| Compound | Symmetry | System | Theory | Remark | Result |
|---|---|---|---|---|---|
| unpassivated (110) face of rutile-structured TiO2 | - | ordered monolayer of the thiol C6H5F9S (R-SH → RS* + H*, R = 1H,1H,2H,2H-perfluorohexyl, H* on a surface anion), areal density 3.49 nm⁻², 2-molecule supercell | BEEF-vdW on rev-vdW-DF2 geometries | not checked against measurements; sensitive to the slab's thickness; protons moved, so the layer isn't quite the equation's product | monolayer formation energy per molecule from the uncoated substrate and the vapor (negative values favorable) -1.00 eV |
| Hf | P63/mmc | cleavage on the (0001) plane, cut between atomic planes 2.52 Å apart | RPBE on rescaled r2SCAN geometries | not checked against measurements; may be of another magnetic state | work of cleavage into two relaxed (1×1) surfaces 3.27 J m-2; unrelaxed work of separation (both surfaces combined) 3.49 J m-2; maximum traction under rigid separation (estimated at the r2SCAN peak-traction opening) 18.1 GPa |
| (101) surface of α-cristobalite SiO2 with 4.9 Q³ silanols per nm² | - | reaction O-Zr(NEtMe)3* + H2S → O-Zr(NEtMe)2(SH)* + HNEtMe (co-reactant's ligand exchange; following O-H* + Zr(NEtMe)4 → O-Zr(NEtMe)3* + HNEtMe; the grafted Zr is bonded to one O and one OH of the surface), simulation cell of area 1.63 nm² | r2SCAN+rVV10 | this method missed its lab check on barriers | energy barrier from an intermediate 0.47 eV; energy of the transition state with respect to the infinitely separated reactants -0.16 eV; reverse barrier from an intermediate 1.23 eV; effective activation barrier E_eff (maximum height of any state above any preceding state, desorption included) 1.17 eV |
| interstitial O near the interface of amorphous HfO2 on amorphous In2O3 | - | 2.5 Å into the amorphous HfO2 from interface 1, bonded to 2 Hf + 1 O at charge +2, bonded to 3 Hf at charge -2 | HSE06 | one site in one model; a metastable level; this method missed its lab check | ε(+1/0) − E_VBM, a-In2O3 0.63 eV; EC − Et (+1/0, a-In2O3) 1.41 eV; ε(+1/0) − E_VBM, a-HfO2 0.91 eV; EC − Et (+1/0, a-HfO2) 4.64 eV |
| single Sn-for-Ni substitution 4.3 Å under the terminating Al plane of NiAl(100) | - | - | rev-vdW-DF2 | this method missed its lab check on pure metals; the clean slab may be magnetic | E_sub(Sn_Ni), references solid α-Sn and FM solid Ni 3.52 eV |
| bimolecular gas-phase insertion step GeH2 + Sn(CH3)4 → Sn(GeH2CH3)(CH3)3 | - | - | transition-state theory with Eckart tunneling on r2SCAN-D4//ωB97X-D3(BJ) | the same calculation in ωB97M-V missed its lab check on rates; may be far slower at low pressure | log10(k∞/cm³ molecule⁻¹ s⁻¹) at 100 °C -12.1; log10(k∞/cm³ molecule⁻¹ s⁻¹) at 200 °C -12.4; log10(k∞/cm³ molecule⁻¹ s⁻¹) at 300 °C -12.6; log10(k∞/cm³ molecule⁻¹ s⁻¹) at 400 °C -12.7 |
| monoclinic ZrO2 | P21/c | Hf on Zr's site next to N on O's site, charge +2, at a 3-fold site of O, C1 symmetry, local vibrational mode: the only one, mainly a stretch of O-N | RPBE at r2SCAN's lattice | its lab check passed, but had no case like this | harm. freq. 976 1/cm |
| gas-phase ligand exchange via proton transfer RuF5 + (CH3)2NNH2 → Ru(CH3N(CH3)NH)F4 + HF | - | - | ωB97X-D3(BJ) | - | d(Ru-F) for the reacting bond of reactant 1 1.83 Å; Mayer bond order (MBO) of the reactive Ru–F bond in the first reactant 0.89; Hirshfeld stockholder charge of the first reactant's ruthenium atom 1.02 e; reacting H-N bond distance in reactant 2 1.01 Å; Mayer bond order of the reacting H-N bond in the second reactant 0.99 |
| solid Ga(C5H15N2Si)3 (C5H15N2Si has SMILES CN(C)[N-][Si](C)(C)C) | - | molecular crystal, SG P-1, 4 f.u./primitive cell, hypothetical packing modeled on the In analog | r2SCAN-D4//rev-vdW-DF2 | the same calculation in rev-vdW-DF2 missed its lab check on differences between like compounds | magnitude of the static lattice energy (vibrations neglected) 115.6 kJ mol⁻¹; sublimation enthalpy at 298 K from the static energy with a −2RT correction 110.6 kJ mol⁻¹; van der Waals (D4) contribution to the static-lattice sublimation energy 84.7 kJ mol⁻¹ |
| germanium interstitial in amorphous W4N | - | relaxed from the largest voids, site-averaged | r2SCAN | not checked against measurements; a learned potential made the glass | incorporation energy with respect to bulk Ge 0.66 eV |
| Zn2SnO4 (P4122) with W on 12.5% of the Sn sites (1.5×10²¹ cm⁻³) | - | periodic array of neutral dopants, at the undoped r2SCAN lattice | r2SCAN | not checked against measurements | mean stress-free linear lattice strain 0.000 %; Δc/c upon cell relaxation 0.203 %; in-plane lattice strain (⊥ c) on relaxing the cell -0.102 %; linear lattice strain per unit dopant concentration 0.00 Å^3; computed bandgap shift caused solely by the dopants' lattice strain -0.006 eV |
| rhombohedral LaAlO3 | R-3c | Rh on La's site | G0W0 from r2SCAN + r2SCAN relaxation energies | less sure for a partly filled d or f shell; r2SCAN misplaces the host's 4f levels; the host's gap may be too narrow; not converged with the cell's size; not checked against measurements | (0/-) thermodynamic transition level above the valence band edge 2.69 eV |
| InMe3 adsorbed on bare Ni(100) | - | coverage 1.04 per nm², intact | r2SCAN+rVV10 | at best metastable, as a reacted form is lower in r2SCAN+rVV10 | shortest bond from adsorbate C to surface Ni 2.39 Å; largest change in C-H bond length on adsorption 0.023 Å; largest change in In-C bond length on adsorption -0.015 Å |
| reaction HiPr-amd* → iPr-amd* + H* on Ni/Si-terminated NiSi(010) (axes b < a < c) | - | HiPr-amd: N,N'-diisopropylacetamidine, iPr-amd: N,N'-diisopropylacetamidinate | rev-vdW-DF2 | not checked against measurements | ΔE_rxn (species adsorbed separately) -0.37 eV |
| amorphous mixed oxide of indium, gallium and zinc in the atomic proportions 1:3:6 | - | Ga atom (bonded to 4 O; to 5 O without the defect; 3.86 Å from the defect) at an O vacancy (charge +2; the missing O was bonded to 2 Ga and 1 Zn; nearest metals Ga at 1.6 Å, Ga at 2.0 Å, Zn at 2.4 Å, Ga at 3.3 Å and Zn at 3.3 Å) | LAK on r2SCAN geometries | such values missed their lab check; a learned potential made the glass; includes a lasting rearrangement of the glass | ⁷¹Ga NMR quadrupolar coupling parameter C_Q -18.6 MHz |
| N diffusion along the Σ7 (321)[-111] symmetric tilt grain boundary in bcc Ta | - | - | RPBE | the same calculation in r2SCAN missed its lab check | energy barrier for interstitial nitrogen migration parallel to [-111] 1.26 eV; energy barrier for interstitial nitrogen migration parallel to [1-45] 1.95 eV |
| V_O near the a-HfO2/a-Al2O3 interface | - | 3-coordinated site (all Al) in amorphous Al2O3, 5.0 Å away from interface 1 | HSE06 | one site in one model; includes a wider rearrangement of the stack; a lower state of another sort isn't counted; not converged with the cell's size; an unsure charge correction; a lower structure may be missing; this method missed its lab check | spacing of the (q/q−1) and (q+1/q) charge transition levels, U_eff = ε(q/q−1) − ε(q+1/q), at q = +1 -0.60 eV |
| elementary step CH3CH2C* + * → CH3CHC* + H* on Ni2Al3(10-11) with Al termination | - | - | harmonic transition-state theory on rev-vdW-DF2 | this method missed its lab check on barriers | decadic logarithm of the forward rate coefficient in s⁻¹ at 200 °C 2.7; decadic logarithm of the forward rate coefficient in s⁻¹ at 300 °C 4.5; decadic logarithm of the forward rate coefficient in s⁻¹ at 400 °C 5.8; log10(k_rev/s⁻¹) at 300 °C, per site at unit coverages 6.1 |
| amorphous Ga-Zn oxide (Ga:Zn = 2:1) | - | Ga atom (with a share of the trapped electrons; neighbours O at 1.87, 1.95 and 2.01 Å; nearest metal Zn at 2.49 Å; 1.68 Å from the defect) at an O vacancy (charge 0; the missing O was bonded to 2 Ga and 1 Zn; nearest metals Zn at 1.6 Å, Ga at 1.7 Å, Ga at 2.4 Å, Ga at 3.1 Å and Ga at 3.2 Å) | r2SCAN ΔSCF | not checked against measurements; a learned potential made the glass | core-electron binding energy shift ΔCEBE of Ga 2p from the Ga mean in the defect-free film -0.58 eV |
| bare (111) slab of bixbyite-phase Y2O3 | - | O atom (in C2H5O; bonded to C, and to 2 Y of the surface) of reacted EtOH (split into C2H5O (on Y) and H (on O)), θ = 0.52 nm⁻² | r2SCAN ΔSCF on r2SCAN+rVV10 geometries | its lab check passed, but had no case like this; other products may be lower | O 1s core ionization energy (relative to the vacuum level of the surface with no adsorbate, calibrated using one experimental peak) 535.45 eV; O 1s binding energy shift relative to the substrate peak 1.65 eV; initial-state contribution to the O 1s core-level shift relative to the substrate peak 0.72 eV; final-state component of the O 1s CLS (referenced to the substrate line) 0.93 eV |
| interstitial hydrogen in amorphous indium tungsten zinc oxide (In:W:Zn = 3:1:2) | - | model 4 (155 atoms/cell) | HSE06 + transition-state theory with r2SCAN prefactors | a learned potential made the glass; the activation energy is too high, to judge by measurements on In-Ga-Zn oxides | lg(D / cm² s⁻¹) at 100 °C, Fermi level at EC, with trapping at charge -1 -22.3; lg(D / cm² s⁻¹) at 200 °C, Fermi level at EC, with trapping at charge -1 -18.0; lg(D / cm² s⁻¹) at 300 °C, Fermi level at EC, with trapping at charge -1 -15.3; lg(D / cm² s⁻¹) at 400 °C, Fermi level at EC, with trapping at charge -1 -13.3 |
| wurtzite aluminum nitride | P6_3mc | Cr_Al, charge +2, spin 1/2, about Cs symmetry, nucleus: N with 1 Cr at 1.80 Å and 3 Al at 1.97 to 1.99 Å, 1.8 Å from the atom with the most spin, mean of 2 alike | DD-PBE0 on HSE06 geometries | - | isotropic ¹⁴N hfcc -4.47 MHz; dipolar hyperfine coupling T of ¹⁴N (A∥ = A_iso + 2T) 2.58 MHz; quadrupolar coupling constant CQ for nitrogen-14 -1.00 MHz; Voronoi atomic spin population ρ -0.021 electrons |
| gold (Au) | Fm-3m | lead on a gold site at a coherent twin boundary (CTB) on (111) | RPBE on rescaled r2SCAN geometries (VASP) | not checked against measurements | E_seg at the site nearest the fault plane, negative for binding -0.054 eV |
| molybdenum disilicide (MoSi2) | I4/mmm | free-standing (110) slab, 2.27 nm thick,, 10-layer slab at 300 K, current in the [1-1-1] direction | PBEsol + non-self-consistent spin-orbit coupling on rescaled r2SCAN geometries | not checked against measurements | G_ball/W 7.65 G₀/nm; conductance per unit cross-section in the ballistic limit 0.262 ×10¹⁵ S/m²; per-area ballistic conductance ratio (G/A)/(G/A)_bulk 1.69; σ/σ_bulk (same constant τ) 0.992 |
| a-HfO2/1L-WS2 heterostructure | - | O dangling bond (backed by two Hf) (charge -1; 1.2 Å into the amorphous HfO2 from the interface; nearest its centre are O at 0.0 Å, Hf at 2.0 Å and Hf at 2.0 Å) in a stack | PBEsol on HSE06+D3(BJ) geometries | atoms' shifts narrowly missed their lab check; one small model of the interface | change in initial-state O 1s binding energy caused by the defect at one atom 2.8 Å from its centre -0.30 eV; change in initial-state S 2p binding energy caused by the defect at one atom 3.0 Å from its centre -0.33 eV; defect-induced ΔEB(O 1s) (initial state, averaged over 2 atoms 3.1 Å from the defect center) -0.27 eV; change in initial-state S 2p binding energy caused by the defect at one atom 3.5 Å from its centre -0.19 eV; change in initial-state S 2p binding energy caused by the defect at one atom 3.6 Å from its centre -0.15 eV; change in initial-state Hf 4f binding energy caused by the defect at one atom 3.6 Å from its centre -0.21 eV |
| reactant complex of the gas-phase oxidative addition Ir(Me-amd)(CO)2 + SiH2Cl2 → Ir(Me-amd)(SiH2Cl)Cl(CO)2 | - | singlet; Me-amd: N,N'-dimethylacetamidinate | ωB97X-D3(BJ) | - | r_Si–Cl (bond cleaved in the reaction) 2.06 Å; Mayer bond order of the reaction's scissile Si–Cl bond 1.11; Ir-Si bond distance (bond that forms during the reaction) 3.64 Å; Mayer bond order (MBO) of the Ir–Si bond created during the reaction 0.04; Ir-Cl bond distance (bond that forms during the reaction) 4.93 Å; Mayer bond order (MBO) of the Ir–Cl bond created during the reaction 0.00 |
| an O vacancy near the interface of HfO2 on GaN(0001) | - | 3.0 Å into the amorphous HfO2 from interface 1, the Ga face, (0001), of GaN against HfO2, total charge +1, reaction: H in the O vacancy → the vacancy + H on a nearby anion | r2SCAN + transition-state theory with a kT/h prefactor | one path at one site in one model; not checked against measurements | log10 of the zero-point-energy-corrected forward reaction frequency in Hz (s⁻¹) at 125 °C -25.2; log10 of the zero-point-energy-corrected forward reaction frequency in Hz (s⁻¹) at 400 °C -9.4 |
| reaction Ru(cymene)(tmm)* → Ru(cymene)* + tmm* on Ru(0001) precovered with 3.8 NH per nm² | - | 1.59 nm² cell, cymene: p-cymene, tmm: trimethylenemethane | rev-vdW-DF2 | this method missed its lab check on clean surfaces' barriers; the path may rise further; only an estimate, as no saddle converged | intrinsic activation energy of the surface step, from the adsorbed reactant 1.37 eV; apparent activation barrier, referenced to the gas-phase reactant 0.40 eV |
| α-aluminum oxide | R-3c | La_Al-Cu_i complex, charge 0, spin 1/2, about C1 symmetry, nucleus: Al with 5 O at 1.81 to 1.99 Å and 1 Cu at 2.17 Å, 2.17 Å from the atom with the most spin | PBEsol on HSE06 geometries | this charge is never the stable one; the isotropic part lacks core polarization | isotropic component of the aluminum-27 hyperfine interaction 431 MHz; b(²⁷Al) = (A∥ − A_iso)/2 19.2 MHz |
| zeta-niobium(V) oxide | - | Co_Nb | r2SCAN with HSE06 band edges | a further charge may be stable; the carriers may be the host's own; a charge may not be stable; this method missed its lab check | most positive stable charge state 6 e |
| cubic diamond (carbon) | - | Fe_C, charge -1, spin 1/2, about C3v symmetry, nucleus: C with 4 C at 1.54 to 1.55 Å, 3.04 Å from the atom with the most spin, mean of 3 alike | HSE06 | - | ¹³C hyperfine A-tensor eigenvalue closest to zero 3.45 MHz; principal ¹³C hyperfine coupling constant of intermediate magnitude 3.79 MHz; largest-magnitude principal component of the carbon-13 HFC tensor 5.90 MHz; core polarisation term of the ¹³C isotropic HFCC 0.06 MHz |
| (100) LiF surface | - | ligand transfer F* + In(CH3)3 → CH3* + InF(CH3)2, which hands CH3 to a top Li atom (originally bonded to 5 F), cell area 1.18 nm² | rev-vdW-DF2//r2SCAN+rVV10 | not checked against measurements; the ligand ends on another atom | net reaction energy including product desorption, relative to the separated reactants 2.24 eV |